Simulation summary

tetragonal AlInCaSe4 (No. 82) was studied in PBEsol (remark: doubtful: it relaxed to a cell whose proportions differ from the given one's by over 8%), where its atomic volume equals 28 Å³ per atom.
Within HSE06, In4Al2P3Sb2As (R3) (-0.75% biaxial strain in the (10-10) plane) is found to have an atomic volume of 27 Å³ per atom.
Within SevenNet-l3i5 (machine-learned potential), tetragonal Ga2Al4IrCe (No. 123) is found to have an atomic volume of 19 Å³ per atom.
Within HSE06, CoCuIn (I4mm) (at 12 GPa) is found to have an atomic volume of 13 Å³ per atom.
Within r2SCAN+D3(BJ)-ATM, tetragonal Ga4Ta2Sc (No. 139) is found to have an atomic volume of 17 Å³ per atom.
Within EAM (force field), tetragonal NiCo9Ta2 (No. 123) is found to have an atomic volume of 12 Å³ per atom.
Within HSE06, trigonal Al3Au2 (No. 164) is found to have an atomic volume of 18 Å³ per atom.
Lu4SnSiS2 (I-4m2) was studied in PBEsol, where its atomic volume equals 22 Å³ per atom.